DFT results

r2SCAN+rVV10 on rescaled r2SCAN geometries run on Ni2Si (Pnma), chlorine trapped by the nickel vacancy, lowest of the inequivalent Ni sites, Cl coordinated by 8 Ni, one Si atom relocated from its own site to an Ni site, vacancy formation included, Cl from Cl2 gas, removed Ni referenced to the pure element (remark: not checked against measurements) finished: solution energy (without zero-point energy) = 4.77 eV, solution energy (with zero-point energy from r2SCAN) = 4.79 eV
HSE06 on r2SCAN geometries run on Co atom inserted into amorphous Y2O3, q = +1 e, Fermi level in mid-gap, arithmetic mean over the global-minimum sites of the cells (remark: not checked against measurements; a learned potential made the glass; the glass settled further in some cells) finished: solution energy (against a free Co atom) = -3.30 eV
RPBE on r2SCAN geometries run on HfC (Fm-3m), Re on Hf's site, rich limits set by the pure elements or spontaneous vacancies, ignoring other compounds (remark: not checked against measurements) finished: solution energy (Hf-rich, Re from bulk Re) = 2.27 eV, solution energy (C-rich, Re from bulk Re) = 1.15 eV
PBEsol on r2SCAN geometries run on Co atom inserted into amorphous ZnSnO3, q = +3 e, Fermi level in mid-gap, arithmetic mean over the global-minimum sites of the cells (remark: not checked against measurements; a learned potential made the glass) finished: solution energy (against bulk Co) = -1.50 eV, solution energy (against a free Co atom) = -7.32 eV
r²SCAN run on IrSi (Pnma), Cd on Si's site, rich limits set by the pure elements or spontaneous vacancies, ignoring other compounds (remark: not checked against measurements) finished: solution energy (Ir-rich, Cd from bulk Cd) = 1.35 eV, solution energy (Si-rich, Cd from bulk Cd) = 2.81 eV
PBEsol on r2SCAN geometries run on NbN (P-6m2), Sn on N's site (remark: not checked against measurements) finished: solution energy (against bulk Sn and N2) = 11.16 eV
r²SCAN run on Be atom inserted into amorphous Ir45Ta55, largest interstitial voids as initial sites, relaxed, arithmetic mean over sites (remark: not checked against measurements; a learned potential made the glass) finished: solution energy (against bulk Be) = -0.77 eV, solution energy at the easiest hop's saddle (against bulk Be) = 0.58 eV
PBEsol on rescaled r2SCAN geometries run on WN (Pm-3m), interstitial Br, most stable site, Br takes a site of N and pushes that atom out, Br next to 3 W and 7 N, host N/W displaced off the lattice sites, Br taken from Br2 gas (remark: not checked against measurements; the lowest interstitial has a host atom off its site, which may take a high barrier to reach; in the undisturbed crystal it would dissolve less, bind to vacancies much more strongly and perhaps move faster; the small cell strains the interstitial, raising its energy) finished: solution energy (without zero-point energy) = 4.86 eV, solution energy (with zero-point energy from r2SCAN) = 4.89 eV